Computed values

## NH4Gd(C2O4)2·H2O (space group P2/c)
r2SCAN+rVV10 results
root mean square displacement (RMSD) of Gd along the crystallographic a axis at 298 K: 0.101 Å
r.m.s. amplitude of vibration of gadolinium parallel to the b axis at 298 K: 0.100 Å
rms vibrational amplitude of gadolinium in the c direction at 298 K: 0.105 Å
root mean square displacement (RMSD) of C along the crystallographic a axis at 298 K: 0.116 Å
r.m.s. amplitude of vibration of carbon parallel to the b axis at 298 K: 0.117 Å
rms vibrational amplitude of carbon in the c direction at 298 K: 0.116 Å

## YRhO3 (space group Pnma)
DFT-r2SCAN results
root mean square displacement (RMSD) of O along the crystallographic a axis at 298 K: 0.074 Å
r.m.s. amplitude of vibration of oxygen parallel to the b axis at 298 K: 0.085 Å
rms vibrational amplitude of oxygen in the c direction at 298 K: 0.077 Å

## orthorhombic SrPtO3 (space group Cmcm)
DFT-r2SCAN results
root mean square displacement (RMSD) of Sr along the crystallographic a axis at 298 K: 0.064 Å
r.m.s. amplitude of vibration of strontium parallel to the b axis at 298 K: 0.074 Å
rms vibrational amplitude of strontium in the c direction at 298 K: 0.072 Å
root mean square displacement (RMSD) of Pt along the crystallographic a axis at 298 K: 0.046 Å
r.m.s. amplitude of vibration of platinum parallel to the b axis at 298 K: 0.055 Å
rms vibrational amplitude of platinum in the c direction at 298 K: 0.051 Å

## trigonal Ca2Mg(CO3)3 (space group P31c)
DFT-r2SCAN results
rms vibrational amplitude of calcium in the c direction at 298 K: 0.095 Å
root mean square atomic displacement (Ca, ⊥ c, 298 K): 0.094 Å
rms vibrational amplitude of magnesium in the c direction at 298 K: 0.096 Å
root mean square atomic displacement (Mg, ⊥ c, 298 K): 0.083 Å
rms vibrational amplitude of carbon in the c direction at 298 K: 0.096 Å
root mean square atomic displacement (C, ⊥ c, 298 K): 0.086 Å

## monoclinic Ba2CaIn2P4 (space group C2/m)
r2SCAN+rVV10 results
root mean square displacement (RMSD) of Ba along the crystallographic a axis at 298 K: 0.109 Å
r.m.s. amplitude of vibration of barium parallel to the b axis at 298 K: 0.110 Å
rms vibrational amplitude of barium in the c direction at 298 K: 0.108 Å
root mean square displacement (RMSD) of Ca along the crystallographic a axis at 298 K: 0.115 Å
r.m.s. amplitude of vibration of calcium parallel to the b axis at 298 K: 0.095 Å
rms vibrational amplitude of calcium in the c direction at 298 K: 0.100 Å

## Ba(OH)I (space group Pnma)
r2SCAN+rVV10 results
root mean square displacement (RMSD) of Ba along the crystallographic a axis at 298 K: 0.131 Å
r.m.s. amplitude of vibration of barium parallel to the b axis at 298 K: 0.110 Å
rms vibrational amplitude of barium in the c direction at 298 K: 0.155 Å
root mean square displacement (RMSD) of O along the crystallographic a axis at 298 K: 0.135 Å
r.m.s. amplitude of vibration of oxygen parallel to the b axis at 298 K: 0.123 Å
rms vibrational amplitude of oxygen in the c direction at 298 K: 0.152 Å

## tetragonal cadmium diphosphide
DFT-r2SCAN results
rms vibrational amplitude of cadmium in the c direction at 298 K: 0.106 Å
root mean square atomic displacement (Cd, ⊥ c, 298 K): 0.112 Å
rms vibrational amplitude of phosphorus in the c direction at 298 K: 0.095 Å
root mean square atomic displacement (P, ⊥ c, 298 K): 0.092 Å

## ThPo2Br2 (space group C2/m)
r2SCAN+rVV10 results
root mean square displacement (RMSD) of Th along the crystallographic a axis at 298 K: 0.115 Å
r.m.s. amplitude of vibration of thorium parallel to the b axis at 298 K: 0.115 Å
rms vibrational amplitude of thorium in the c direction at 298 K: 0.135 Å
root mean square displacement (RMSD) of Po along the crystallographic a axis at 298 K: 0.124 Å
r.m.s. amplitude of vibration of polonium parallel to the b axis at 298 K: 0.138 Å
rms vibrational amplitude of polonium in the c direction at 298 K: 0.138 Å

## NaSm2IrO6 (space group P21/c)
DFT-r2SCAN results
root mean square displacement (RMSD) of Ir along the crystallographic a axis at 298 K: 0.060 Å
r.m.s. amplitude of vibration of iridium parallel to the b axis at 298 K: 0.057 Å
rms vibrational amplitude of iridium in the c direction at 298 K: 0.060 Å
root mean square displacement (RMSD) of O along the crystallographic a axis at 298 K: 0.089 Å
r.m.s. amplitude of vibration of oxygen parallel to the b axis at 298 K: 0.081 Å
rms vibrational amplitude of oxygen in the c direction at 298 K: 0.091 Å

## Sr2Cu(BO3)2 (space group P21/c)
DFT-r2SCAN results
root mean square displacement (RMSD) of B along the crystallographic a axis at 298 K: 0.098 Å
r.m.s. amplitude of vibration of boron parallel to the b axis at 298 K: 0.074 Å
rms vibrational amplitude of boron in the c direction at 298 K: 0.085 Å
root mean square displacement (RMSD) of O along the crystallographic a axis at 298 K: 0.112 Å
r.m.s. amplitude of vibration of oxygen parallel to the b axis at 298 K: 0.086 Å
rms vibrational amplitude of oxygen in the c direction at 298 K: 0.105 Å

## LaCrIrO6 (space group P-31c)
r2SCAN+U results
rms vibrational amplitude of oxygen in the c direction at 298 K: 0.098 Å
root mean square atomic displacement (O, ⊥ c, 298 K): 0.088 Å

## CuAu-ordered In0.5Al0.5As (space group P-4m2)
r2SCAN+rVV10 results
rms vibrational amplitude of indium in the c direction at 298 K: 0.103 Å
root mean square atomic displacement (In, ⊥ c, 298 K): 0.103 Å
rms vibrational amplitude of aluminum in the c direction at 298 K: 0.097 Å
root mean square atomic displacement (Al, ⊥ c, 298 K): 0.098 Å
rms vibrational amplitude of arsenic in the c direction at 298 K: 0.094 Å
root mean square atomic displacement (As, ⊥ c, 298 K): 0.094 Å

## YCrO3 (space group Pnma)
r2SCAN+U results
root mean square displacement (RMSD) of O along the crystallographic a axis at 298 K: 0.069 Å
r.m.s. amplitude of vibration of oxygen parallel to the b axis at 298 K: 0.072 Å
rms vibrational amplitude of oxygen in the c direction at 298 K: 0.071 Å

## monoclinic P2S7 (space group P2_1/c)
r2SCAN+rVV10 results
root mean square displacement (RMSD) of P along the crystallographic a axis at 298 K: 0.136 Å
r.m.s. amplitude of vibration of phosphorus parallel to the b axis at 298 K: 0.152 Å
rms vibrational amplitude of phosphorus in the c direction at 298 K: 0.161 Å
root mean square displacement (RMSD) of S along the crystallographic a axis at 298 K: 0.158 Å
r.m.s. amplitude of vibration of sulfur parallel to the b axis at 298 K: 0.174 Å
rms vibrational amplitude of sulfur in the c direction at 298 K: 0.188 Å

## monoclinic CsLuW2O8 (space group P2/c)
DFT-r2SCAN results
root mean square displacement (RMSD) of Cs along the crystallographic a axis at 298 K: 0.149 Å
r.m.s. amplitude of vibration of cesium parallel to the b axis at 298 K: 0.139 Å
rms vibrational amplitude of cesium in the c direction at 298 K: 0.120 Å
root mean square displacement (RMSD) of Lu along the crystallographic a axis at 298 K: 0.089 Å
r.m.s. amplitude of vibration of lutetium parallel to the b axis at 298 K: 0.067 Å
rms vibrational amplitude of lutetium in the c direction at 298 K: 0.069 Å

## Sm2OS2 (space group P21/c)
DFT-r2SCAN results
root mean square displacement (RMSD) of Sm along the crystallographic a axis at 298 K: 0.077 Å
r.m.s. amplitude of vibration of samarium parallel to the b axis at 298 K: 0.076 Å
rms vibrational amplitude of samarium in the c direction at 298 K: 0.076 Å
root mean square displacement (RMSD) of O along the crystallographic a axis at 298 K: 0.080 Å
r.m.s. amplitude of vibration of oxygen parallel to the b axis at 298 K: 0.080 Å
rms vibrational amplitude of oxygen in the c direction at 298 K: 0.081 Å

## LaSiO3F (space group P-62c)
DFT-r2SCAN results
rms vibrational amplitude of lanthanum in the c direction at 298 K: 0.084 Å
root mean square atomic displacement (La, ⊥ c, 298 K): 0.074 Å
rms vibrational amplitude of silicon in the c direction at 298 K: 0.064 Å
root mean square atomic displacement (Si, ⊥ c, 298 K): 0.070 Å
rms vibrational amplitude of oxygen in the c direction at 298 K: 0.094 Å
root mean square atomic displacement (O, ⊥ c, 298 K): 0.095 Å

## monoclinic YBiS3 (space group P2_1/m)
r2SCAN+rVV10 results
root mean square displacement (RMSD) of Y along the crystallographic a axis at 298 K: 0.094 Å
r.m.s. amplitude of vibration of yttrium parallel to the b axis at 298 K: 0.084 Å
rms vibrational amplitude of yttrium in the c direction at 298 K: 0.119 Å
root mean square displacement (RMSD) of Bi along the crystallographic a axis at 298 K: 0.103 Å
r.m.s. amplitude of vibration of bismuth parallel to the b axis at 298 K: 0.098 Å
rms vibrational amplitude of bismuth in the c direction at 298 K: 0.120 Å

## orthorhombic LaAuOS (space group Cmme)
DFT-r2SCAN results
root mean square displacement (RMSD) of O along the crystallographic a axis at 298 K: 0.081 Å
r.m.s. amplitude of vibration of oxygen parallel to the b axis at 298 K: 0.083 Å
rms vibrational amplitude of oxygen in the c direction at 298 K: 0.096 Å
root mean square displacement (RMSD) of S along the crystallographic a axis at 298 K: 0.104 Å
r.m.s. amplitude of vibration of sulfur parallel to the b axis at 298 K: 0.113 Å
rms vibrational amplitude of sulfur in the c direction at 298 K: 0.093 Å

## MnIn2F8 (space group C2/m)
r2SCAN+U results
root mean square displacement (RMSD) of Mn along the crystallographic a axis at 298 K: 0.082 Å
r.m.s. amplitude of vibration of manganese parallel to the b axis at 298 K: 0.105 Å
rms vibrational amplitude of manganese in the c direction at 298 K: 0.087 Å
root mean square displacement (RMSD) of In along the crystallographic a axis at 298 K: 0.073 Å
r.m.s. amplitude of vibration of indium parallel to the b axis at 298 K: 0.076 Å
rms vibrational amplitude of indium in the c direction at 298 K: 0.100 Å

## tetragonal KAuO (space group I4/mmm)
DFT-r2SCAN results
rms vibrational amplitude of potassium in the c direction at 298 K: 0.126 Å
root mean square atomic displacement (K, ⊥ c, 298 K): 0.132 Å
rms vibrational amplitude of gold in the c direction at 298 K: 0.124 Å
root mean square atomic displacement (Au, ⊥ c, 298 K): 0.107 Å
rms vibrational amplitude of oxygen in the c direction at 298 K: 0.139 Å
root mean square atomic displacement (O, ⊥ c, 298 K): 0.112 Å

## CaSnV2O8 (space group C2/m)
DFT-r2SCAN results
root mean square displacement (RMSD) of Ca along the crystallographic a axis at 298 K: 0.120 Å
r.m.s. amplitude of vibration of calcium parallel to the b axis at 298 K: 0.128 Å
rms vibrational amplitude of calcium in the c direction at 298 K: 0.080 Å
root mean square displacement (RMSD) of Sn along the crystallographic a axis at 298 K: 0.081 Å
r.m.s. amplitude of vibration of tin parallel to the b axis at 298 K: 0.071 Å
rms vibrational amplitude of tin in the c direction at 298 K: 0.074 Å

## SrMg14NiO16 (space group P4/mmm)
r2SCAN+U results
rms vibrational amplitude of strontium in the c direction at 298 K: 0.049 Å
root mean square atomic displacement (Sr, ⊥ c, 298 K): 0.077 Å
rms vibrational amplitude of magnesium in the c direction at 298 K: 0.072 Å
root mean square atomic displacement (Mg, ⊥ c, 298 K): 0.069 Å
rms vibrational amplitude of nickel in the c direction at 298 K: 0.066 Å
root mean square atomic displacement (Ni, ⊥ c, 298 K): 0.059 Å

## monoclinic Cs2PuO2Cl4 (cesium plutonyl chloride) (space group C2/m)
r2SCAN+rVV10 results
root mean square displacement (RMSD) of Cs along the crystallographic a axis at 298 K: 0.153 Å
r.m.s. amplitude of vibration of cesium parallel to the b axis at 298 K: 0.180 Å
rms vibrational amplitude of cesium in the c direction at 298 K: 0.162 Å
root mean square displacement (RMSD) of Pu along the crystallographic a axis at 298 K: 0.134 Å
r.m.s. amplitude of vibration of plutonium parallel to the b axis at 298 K: 0.140 Å
rms vibrational amplitude of plutonium in the c direction at 298 K: 0.139 Å

## orthorhombic CsCdP3O9 (space group Pnma)
DFT-r2SCAN results
root mean square displacement (RMSD) of Cs along the crystallographic a axis at 298 K: 0.150 Å
r.m.s. amplitude of vibration of cesium parallel to the b axis at 298 K: 0.153 Å
rms vibrational amplitude of cesium in the c direction at 298 K: 0.116 Å
root mean square displacement (RMSD) of Cd along the crystallographic a axis at 298 K: 0.102 Å
r.m.s. amplitude of vibration of cadmium parallel to the b axis at 298 K: 0.093 Å
rms vibrational amplitude of cadmium in the c direction at 298 K: 0.091 Å

## AuInS (space group P21/c)
DFT-r2SCAN results
root mean square displacement (RMSD) of S along the crystallographic a axis at 298 K: 0.088 Å
r.m.s. amplitude of vibration of sulfur parallel to the b axis at 298 K: 0.091 Å
rms vibrational amplitude of sulfur in the c direction at 298 K: 0.121 Å

## NiGeTeO6 (space group P-31c)
r2SCAN+U results
rms vibrational amplitude of nickel in the c direction at 298 K: 0.071 Å
root mean square atomic displacement (Ni, ⊥ c, 298 K): 0.069 Å
rms vibrational amplitude of germanium in the c direction at 298 K: 0.067 Å
root mean square atomic displacement (Ge, ⊥ c, 298 K): 0.053 Å
rms vibrational amplitude of tellurium in the c direction at 298 K: 0.060 Å
root mean square atomic displacement (Te, ⊥ c, 298 K): 0.049 Å

## orthorhombic Rb3TaS4 (space group Pnma)
r2SCAN+rVV10 results
root mean square displacement (RMSD) of Rb along the crystallographic a axis at 298 K: 0.157 Å
r.m.s. amplitude of vibration of rubidium parallel to the b axis at 298 K: 0.196 Å
rms vibrational amplitude of rubidium in the c direction at 298 K: 0.161 Å
root mean square displacement (RMSD) of Ta along the crystallographic a axis at 298 K: 0.114 Å
r.m.s. amplitude of vibration of tantalum parallel to the b axis at 298 K: 0.139 Å
rms vibrational amplitude of tantalum in the c direction at 298 K: 0.116 Å

## monoclinic CuMgCoF6 (space group C2/c)
r2SCAN+U results
root mean square displacement (RMSD) of Co along the crystallographic a axis at 298 K: 0.083 Å
r.m.s. amplitude of vibration of cobalt parallel to the b axis at 298 K: 0.079 Å
rms vibrational amplitude of cobalt in the c direction at 298 K: 0.101 Å
root mean square displacement (RMSD) of F along the crystallographic a axis at 298 K: 0.105 Å
r.m.s. amplitude of vibration of fluorine parallel to the b axis at 298 K: 0.100 Å
rms vibrational amplitude of fluorine in the c direction at 298 K: 0.104 Å

## YBi2Cu2O4Se2 (space group I4/mmm)
r2SCAN+rVV10 results
rms vibrational amplitude of oxygen in the c direction at 298 K: 0.094 Å
root mean square atomic displacement (O, ⊥ c, 298 K): 0.077 Å
rms vibrational amplitude of selenium in the c direction at 298 K: 0.096 Å
root mean square atomic displacement (Se, ⊥ c, 298 K): 0.102 Å

## monoclinic MgAl2TeS6 (space group C2/c)
DFT-r2SCAN results
root mean square displacement (RMSD) of Te along the crystallographic a axis at 298 K: 0.104 Å
r.m.s. amplitude of vibration of tellurium parallel to the b axis at 298 K: 0.093 Å
rms vibrational amplitude of tellurium in the c direction at 298 K: 0.104 Å
root mean square displacement (RMSD) of S along the crystallographic a axis at 298 K: 0.110 Å
r.m.s. amplitude of vibration of sulfur parallel to the b axis at 298 K: 0.108 Å
rms vibrational amplitude of sulfur in the c direction at 298 K: 0.102 Å

## trigonal BaIrSbO6 (space group P312)
DFT-r2SCAN results
rms vibrational amplitude of barium in the c direction at 298 K: 0.080 Å
root mean square atomic displacement (Ba, ⊥ c, 298 K): 0.104 Å
rms vibrational amplitude of iridium in the c direction at 298 K: 0.078 Å
root mean square atomic displacement (Ir, ⊥ c, 298 K): 0.065 Å
rms vibrational amplitude of antimony in the c direction at 298 K: 0.085 Å
root mean square atomic displacement (Sb, ⊥ c, 298 K): 0.067 Å